Calculated properties

When tetragonal Sc2NbSi2 [P4/mbm, tetragonal] is calculated with r2SCAN+SOC, the electronic density of states near the Fermi level (within about 0.4 eV) is 0.757 states/eV per atom.
We ran optPBE-vdW on a neutral Ni-on-Pd antisite in PdNi2InSb [P3m1] (30-atom cell) and found that its electronic density of states near the Fermi level (within about 0.4 eV) is 0.549 states/eV per atom.
When a sheet of TaNbAgS4 is calculated with optB88-vdW, the electronic density of states near the Fermi level (within about 0.4 eV) is 0.418 states/eV per atom.
We ran PBEsol+SOC on orthorhombic CaNbIr2Al [F222, orthorhombic] and found that its electronic density of states near the Fermi level (within about 0.4 eV) is 0.683 states/eV per atom.
We ran DFT-r2SCAN on Sn substituting for Si in Ba5Ga5Si [P-6m2] (1 in 4) (remark: doubtful) and found that its electronic density of states near the Fermi level (within about 0.4 eV) is 0.333 states/eV per atom.
We ran DFT (LDA) on monoclinic NiZn13 [C2/m, monoclinic] and found that its electronic density of states near the Fermi level (within about 0.4 eV) is 0.233 states/eV per atom.
When a neutral B interstitial (B_i) in tetragonal MgY3Pd4 [P4/mmm, tetragonal] (32-site supercell) is calculated with DFT-PBEsol, the electronic density of states near the Fermi level (within about 0.4 eV) is 0.517 states/eV per atom.
We ran DFT-PBEsol on monoclinic Sc2TiRu3Si3 [Cm, monoclinic] (remark: doubtful: it relaxed to a cell whose proportions differ from the given one's by over 8%) and found that its electronic density of states near the Fermi level (within about 0.4 eV) is 0.432 states/eV per atom.
We ran DFT-HSE06 on perovskite-type ScRh3B and found that its electronic density of states near the Fermi level (within about 0.4 eV) is 0.413 states/eV per atom.
We ran DFT-r2SCAN on neutral antisite Pt on the vanadium sublattice (Pt_V) (site 2 of 5) in orthorhombic V12Pt3As [Pmmm, orthorhombic] (32-site supercell) and found that its electronic density of states near the Fermi level (within about 0.4 eV) is 0.973 states/eV per atom.
We ran DFT-HSE06 on Pt substituting for Pd in Hf2PdSb3 [P-4m2] (1 in 4) and found that its electronic density of states near the Fermi level (within about 0.4 eV) is 0.403 states/eV per atom.
We ran DFT-HSE06 on Cd substituting for Ga in BaMnGa2Ge [P2/m] (1 in 12) and found that its electronic density of states near the Fermi level (within about 0.4 eV) is 0.278 states/eV per atom.
We ran DFT-PBEsol on a neutral Pt-site vacancy (V_Pt) (site 5 of 5) in tetragonal ordered Ta0.5Nb0.5Pt7 [P4/mmm, tetragonal] (32-site supercell) and found that its electronic density of states near the Fermi level (within about 0.4 eV) is 0.853 states/eV per atom.
When monoclinic Nb11ReAl4 [Cc, monoclinic] (far configuration) is calculated with rSCAN, the electronic density of states near the Fermi level (within about 0.4 eV) is 1.054 states/eV per atom.
We ran DFT-HSE06 on a Sn-on-Bi substitution (Sn_Bi) in tetragonal Pd9Al2Bi [P4/mmm, tetragonal] (site fraction 1/4) and found that its electronic density of states near the Fermi level (within about 0.4 eV) is 0.298 states/eV per atom.
We ran DFT-r2SCAN on a Hf-on-Ta substitution (Hf_Ta) (next to 5 Pd and 9 Ta) in tetragonal Ta5Pd2 [I4/mmm, tetragonal] (site fraction 1/25) and found that its electronic density of states near the Fermi level (within about 0.4 eV) is 0.817 states/eV per atom.
When monoclinic Ni2PdSn4 [C2/m, monoclinic] is calculated with DFT-PBEsol, the electronic density of states near the Fermi level (within about 0.4 eV) is 0.364 states/eV per atom.
We ran mBEEF on a Cl-on-S substitution (Cl_S) (site 1 of 3) in monoclinic PdNb2S6 [C2/m, monoclinic] (site fraction 1/18) and found that its electronic density of states near the Fermi level (within about 0.4 eV) is 0.173 states/eV per atom.
We ran optPBE-vdW on GdMn2Si2 [I4/mmm] and found that its electronic density of states near the Fermi level (within about 0.4 eV) is 0.657 states/eV per atom, its spin polarization ratio near the Fermi energy is -6.56 % and its maximum spin magnetic moment on a single atom is 6.748 μB.
We ran DFT (LDA) on cubic Cu5Sn [F-43m, cubic] and found that its electronic density of states near the Fermi level (within about 0.4 eV) is 0.385 states/eV per atom.
We ran r2SCAN+SOC on monoclinic ordered Ge0.5Si2Sn0.5C2 [Cm, monoclinic] and found that its electronic density of states near the Fermi level (within about 0.4 eV) is 0.096 states/eV per atom.
When a Hf-on-Ti substitution (Hf_Ti) in tetragonal TiWRu3Co3 [P-4m2, tetragonal] (site fraction 1/4) is calculated with DFT-PBEsol, the electronic density of states near the Fermi level (within about 0.4 eV) is 1.106 states/eV per atom.
We ran DFT-HSE06 on a P-on-N substitution (P_N) (3-fold site) in hexagonal BaHf3N4 [P63/mmc, hexagonal] (site fraction 1/24) and found that its electronic density of states near the Fermi level (within about 0.4 eV) is 0.229 states/eV per atom.
We ran N12 on Pb substituting for Ge in Mn3GeC [R-3m] (1 in 7) and found that its electronic density of states near the Fermi level (within about 0.4 eV) is 1.253 states/eV per atom, its spin polarization ratio near the Fermi energy is -19.30 %, its total spin magnetic moment of the cell is 56.29 μB and its maximum spin magnetic moment on a single atom is 2.772 μB.